DFT results

* Ba4ZnAu (space group P4/mmm): vdW-DF3-opt1 energy of formation -0.26 eV per atom
* orthorhombic InS (space group Pnnm, #58): AM05 (remark: doubtful: it includes the strain energy of another functional's geometry) energy of formation -0.47 eV per atom [expt.: formation enthalpy = -133.9 kJ/mol (298 K)]
* Cd$_2$ZnS$_3$ (space group Imm2, #44): PBEsol energy of formation -0.68 eV per atom
* LiYCl$_4$ (space group C2/m, #12): LDA (remark: doubtful: it includes the strain energy of another functional's geometry) energy of formation -2.31 eV per atom
* In3AlGa2Sb6 (space group P31m): AM05 energy of formation -0.08 eV per atom
* Zr2VMn (space group R-3m): HSE06 (remark: doubtful) energy of formation -0.06 eV per atom
* Ca$_3$YLu$_2$Ni$_6$ (space group Cmmm, #65): LDA (remark: doubtful: it includes the strain energy of another functional's geometry) energy of formation -0.24 eV per atom
* ordered Cs$_{0.75}$Rb$_{0.25}$PbBr$_3$ (space group Pm, #6): r2SCAN energy of formation -1.61 eV per atom
* HfPtCu$_4$ (space group F-43m, #216): PET-OMat-S (machine-learned potential) energy of formation -0.38 eV per atom
* Cu4Ag4Ge (space group I4/mmm): MACE-MPA-0 (machine-learned potential) energy of formation 0.12 eV per atom
* Cd5ZnSe4Te2 (space group P3m1): LDA (remark: doubtful: it includes the strain energy of another functional's geometry) energy of formation -0.45 eV per atom
* La6SbAs2Te3 (space group C2/m): N12 energy of formation -1.45 eV per atom
* Fe$_2$CoPt$_2$Ni (space group P4mm, #99): HSE06 (remark: doubtful: the cell isn't fully relaxed) energy of formation -0.40 eV per atom
* ordered Ta$_{0.5}$Nb$_{0.5}$GeSi (space group Amm2, #38): LDA energy of formation -0.39 eV per atom
* Ti$_2$ZnGa (space group P4/mmm, #123): r2SCAN energy of formation -0.40 eV per atom
* MoAlO$_4$ (space group Cmmm, #65): LDA energy of formation -2.81 eV per atom
* HfTh$_2$O$_3$I$_6$ (space group Cm, #8): BEEF-vdW energy of formation -2.20 eV per atom
* In$_2$S$_2$Te (space group Cc, #9): PBEsol energy of formation -0.43 eV per atom
* Fe4AsP3Te4 (space group P1): HSE06 energy of formation -0.06 eV per atom
* ordered AlP$_{0.2}$As$_{0.4}$Sb$_{0.4}$ (space group Imm2, #44): vdW-DF2 (remark: doubtful: it includes the strain energy of another functional's geometry) energy of formation -0.51 eV per atom
* Cs$_2$AgCl$_7$ (space group I4/mmm, #139): BEEF-vdW energy of formation -1.11 eV per atom
* KInSe (space group Cmcm, #63): OFR2 energy of formation -0.61 eV per atom
* PbSb$_2$SnO$_6$ (space group R3, #146): PBEsol energy of formation -1.28 eV per atom
* ordered InSe$_{0.5}$S$_{0.5}$ (space group R3m, #160): GAM (remark: doubtful: it relaxed to a cell whose proportions differ from the given one's by over 8%) energy of formation -0.27 eV per atom
* LaO (space group Fddd, #70): HSE06 (remark: doubtful: it includes the strain energy of another functional's geometry) energy of formation -2.93 eV per atom
* PoAlGaS$_4$ (space group I-4, #82): r2SCAN+D3(BJ) (remark: doubtful: it includes the strain energy of another functional's geometry) energy of formation -0.83 eV per atom
* TlSe-type KInS2 (space group I4/mcm): optB88-vdW energy of formation -1.17 eV per atom
* Mg$_7$In (space group Fm-3m, #225): PBEsol energy of formation -0.04 eV per atom
* B19 NbPt: SevenNet-0 (machine-learned potential) energy of formation -0.63 eV per atom
* HgCP2 (space group P21/c): rVV10 energy of formation 0.56 eV per atom
* Fr$_5$HBr$_4$ (space group I4/m, #87): PBEsol energy of formation -1.46 eV per atom
* Pd$_5$Al$_3$ (space group Cmmm, #65): PBEsol energy of formation -0.81 eV per atom